Compound; Symmetry; System; Functional; Remark; Result
C; Fd-3m; Be on C's site next to interstitial C, charge -1, spin 1/2, about C1 symmetry, nucleus: C with 4 C at 1.48 to 1.56 Å, 2.05 Å from the atom with the most spin; DD-PBE0 on HSE06 geometries; this charge is never the stable one; "A_iso(¹³C) 49.8 MHz; dipolar part of the ¹³C hyperfine interaction, (A∥ − A_iso)/2 3.55 MHz; Voronoi spin population of the atom 0.035 electrons"
4H-SiC; P6_3mc; Cl at the C position neighboring N at the C position, 4H polytype, charge +1, spin 1/2, on the hexagonal site of C and the hexagonal site of C, about C1 symmetry, nucleus: C with 4 Si at 1.83 to 1.90 Å, 1.83 Å from the atom with the most spin; r2SCAN on HSE06 geometries; in a test radical the isotropic part was over 25% off the all-electron value; "A_iso(¹³C) 30.1 MHz; dipolar part of the ¹³C hyperfine interaction, (A∥ − A_iso)/2 2.26 MHz"